Simulation summary

r²SCAN predicts that antiperovskite GaNNi<sub>3</sub> has a density of 8.22 g/cm³, a cohesive energy of 4.48 eV/atom and a states at Fermi level of 0.307 per eV per atom.
r²SCAN gives RbTi4GeO2Te2 (P4/mmm) a volume of 20.2 Å³/atom.
the study of doping limits (r2SCAN+rVV10, against HSE06's band edges) gives GeSi<sub>8</sub> (#4) a p-type doping limit above the valence-band top of -0.55 eV and a n-type doping limit below the conduction-band bottom of -0.90 eV.
r²SCAN predicts that the (110) surface plane of AsGeTi (#129) has a surface energy of 1.12 J/m2.
In the lab, Tl2SnTe5 (I4/mcm) shows a density of 7.4 g/cm³ (tetragonal, X-ray density, calculated from lattice parameters). r2SCAN+rVV10 predicts that Tl2SnTe5 (I4/mcm) has a density of 7.25 g/cm³, an energy above competing phases of -1 meV/atom and a cohesive energy of 2.82 eV/atom.
r2SCAN+rVV10 predicts that MnW7Se15Br (Cm) has a shear modulus of 30 GPa and a Young's modulus of 74 GPa.
Measurements on B6Ca (Pm-3m) find a formation enthalpy of -28.6 kcal/mol (298 K). r²SCAN gives B<sub>6</sub>Ca (#221) a formation energy of -0.48 eV/atom.
r²SCAN predicts that the (111) surface plane of Cu<sub>2</sub>NiS<sub>4</sub>Si (#42) has a surface energy of 0.64 J/m2.